Calculated properties

Within r2SCAN meta-GGA, a random alloy of Pt0.25Pd0.75S [P42/m] is found to have a mean nearest neighbour distances (Pt–S) of 2.34 Å and a mean nearest neighbour distances (Pd–S) of 2.35 Å.

A S self-interstitial (S_i) in Cd2S3Zn [Imm2, No. 44] (in the growth environment that most promotes this defect) was studied in r2SCAN with HSE06 band edges, where its formation energy with Fermi level in mid gap equals 1.55 eV.